Calculated properties

beta-trigermanium tetranitride, uniaxial [0001] strain of +3%, laterally clamped | PBEsol | average nearest-neighbour interatomic distance: 1.858 Å | shortest center-to-vertex distance in the Ge coordination polyhedron: 1.852 Å | longest Ge bond length in the first coordination shell: 1.877 Å
tetragonal BaTiO3 [P4mm], +3% biaxial strain in the (100) plane, other dimensions held | PBEsol | average nearest-neighbour interatomic distance: 2.090 Å | shortest center-to-vertex distance in the Ti coordination polyhedron: 1.803 Å | longest Ti bond length in the first coordination shell: 2.379 Å
tetragonal Hf2PdH2 [I4/mmm, tetragonal], (001)-plane biaxial strain: +3%, cell clamped out of plane | PBE | average nearest-neighbour interatomic distance: 2.279 Å | shortest center-to-vertex distance in the Hf coordination polyhedron: 2.122 Å | longest Hf bond length in the first coordination shell: 2.122 Å
rhombohedral Ir4GeSi3 [R3, rhombohedral], cell parameters taken from Co4GeSi3 | PBE | average nearest-neighbour interatomic distance: 2.353 Å | average of the 13 shortest interatomic distances from the Ir site: 2.576 Å
InGaAl2N4 [I-4], +2.4% uniaxial strain along [100], other dimensions held | LDA | average nearest-neighbour interatomic distance: 1.933 Å | shortest center-to-vertex distance in the In coordination polyhedron: 2.129 Å | longest In bond length in the first coordination shell: 2.130 Å
monoclinic NbTi3Si3Ge [Pm, monoclinic], shear strain of +4.5% between the [010] and [001] directions | PBEsol | average nearest-neighbour interatomic distance: 2.520 Å | shortest center-to-vertex distance in the Nb coordination polyhedron: 2.531 Å | longest Nb bond length in the first coordination shell: 2.968 Å
trigonal Ga7AlP8 [P3m1, trigonal], (0001)-plane biaxial strain: -3%, cell clamped out of plane | PBEsol | average nearest-neighbour interatomic distance: 2.302 Å | shortest center-to-vertex distance in the P coordination polyhedron: 2.301 Å | longest P bond length in the first coordination shell: 2.345 Å
rock-salt stannous telluride, (001)-plane biaxial strain: +3%, cell clamped out of plane | PBEsol | average nearest-neighbour interatomic distance: 3.143 Å | shortest center-to-vertex distance in the Te coordination polyhedron: 3.143 Å | longest Te bond length in the first coordination shell: 3.237 Å
orthorhombic Hf2TiN3 [Immm, orthorhombic], (001)-plane biaxial strain: +1.6%, cell clamped out of plane | PBE | average nearest-neighbour interatomic distance: 2.239 Å | shortest center-to-vertex distance in the Hf coordination polyhedron: 2.234 Å | longest Hf bond length in the first coordination shell: 2.267 Å
orthorhombic Mn2RuPtAs2 [Pmn21, orthorhombic], cell parameters taken from Mn2RuPtP2 | PBEsol | average nearest-neighbour interatomic distance: 2.336 Å | average of the 9 shortest interatomic distances from the As site: 2.483 Å
monoclinic GeSi3O8 [P2/m, monoclinic], (001)-plane biaxial strain: +3%, cell clamped out of plane | PBEsol | average nearest-neighbour interatomic distance: 1.829 Å | shortest center-to-vertex distance in the Ge coordination polyhedron: 1.877 Å | longest Ge bond length in the first coordination shell: 1.970 Å
WReO6, two-dimensional structure | PBEsol | average nearest-neighbour interatomic distance: 1.810 Å | vertical height h between the lowest and highest atoms: 6.275 Å | lattice constant a: 3.744 Å | unit-cell edge length b: 3.766 Å | average of the 5 shortest interatomic distances from the Re site: 1.866 Å
NiO, sheet, +0.75% biaxial strain in its plane | PBEsol | average nearest-neighbour interatomic distance: 1.901 Å | vertical height h between the lowest and highest atoms: 0.000 Å | shortest center-to-vertex distance in the O coordination polyhedron: 1.901 Å | longest O bond length in the first coordination shell: 1.901 Å
hexagonal WMo3Se2Te6 [P-6m2, hexagonal], shear strain of +3.38% between the [11-20] and [1-100] directions | rev-vdW-DF2 | average nearest-neighbour interatomic distance: 2.662 Å | shortest center-to-vertex distance in the Se coordination polyhedron: 2.557 Å | longest Se bond length in the first coordination shell: 2.584 Å
Cd2AsBr, sheet, +2.4% uniaxial strain in its plane, at right angles to a shortest lattice vector, other dimensions held | PBE | average nearest-neighbour interatomic distance: 2.669 Å | vertical height h between the lowest and highest atoms: 3.879 Å | shortest center-to-vertex distance in the Br coordination polyhedron: 2.891 Å | longest Br bond length in the first coordination shell: 2.951 Å
W2MoVS8 [Pmm2], -3% biaxial strain in the (010) plane, other dimensions held | PBE+D3(BJ) | average nearest-neighbour interatomic distance: 2.360 Å | shortest center-to-vertex distance in the V coordination polyhedron: 2.324 Å | longest V bond length in the first coordination shell: 2.344 Å
trigonal ZrS2 (zirconium disulphide) [P-3m1, trigonal], (0001)-plane biaxial strain: -2.25%, cell clamped out of plane | PBE+D3(BJ) | average nearest-neighbour interatomic distance: 2.539 Å | shortest center-to-vertex distance in the S coordination polyhedron: 2.539 Å | longest S bond length in the first coordination shell: 2.539 Å
rhombohedral ScAl2GaO6 [R3, rhombohedral], shear strain of +1.12% between the [1-100] and [0001] directions | r2SCAN | average nearest-neighbour interatomic distance: 1.897 Å | shortest center-to-vertex distance in the Al coordination polyhedron: 1.856 Å | longest Al bond length in the first coordination shell: 1.991 Å
orthorhombic MnFeCo2Ni4 [Pmm2, orthorhombic], uniaxial [001] strain of +3.6%, laterally clamped | PBEsol | average nearest-neighbour interatomic distance: 2.472 Å | shortest center-to-vertex distance in the Fe coordination polyhedron: 2.469 Å | longest Fe bond length in the first coordination shell: 2.505 Å
Y2Sc5N7 [R-3m], +3% biaxial strain in the (0001) plane, other dimensions held | LDA | average nearest-neighbour interatomic distance: 2.308 Å | shortest center-to-vertex distance in the Y coordination polyhedron: 2.386 Å | longest Y bond length in the first coordination shell: 2.387 Å
demicheleite-(Cl) (bismuth thiochloride), (001)-plane biaxial strain: +1%, cell clamped out of plane | r2SCAN+D3(BJ) | average nearest-neighbour interatomic distance: 2.707 Å | shortest center-to-vertex distance in the Cl coordination polyhedron: 2.904 Å | longest Cl bond length in the first coordination shell: 2.904 Å
orthorhombic ZnB2CSi [Pmn21, orthorhombic], uniaxial [100] strain of +2.4%, laterally clamped | PBEsol | average nearest-neighbour interatomic distance: 1.838 Å | shortest center-to-vertex distance in the Si coordination polyhedron: 2.067 Å | longest Si bond length in the first coordination shell: 2.107 Å
zinc-blende GaAs [F-43m], +2% biaxial strain in the (110) plane, other dimensions held | PBEsol | average nearest-neighbour interatomic distance: 2.476 Å | shortest center-to-vertex distance in the Ga coordination polyhedron: 2.476 Å | longest Ga bond length in the first coordination shell: 2.492 Å
orthorhombic WCr2Si6 [C222, orthorhombic], (001)-plane biaxial strain: +2%, cell clamped out of plane | PBEsol | average nearest-neighbour interatomic distance: 2.477 Å | shortest center-to-vertex distance in the W coordination polyhedron: 2.559 Å | longest W bond length in the first coordination shell: 2.631 Å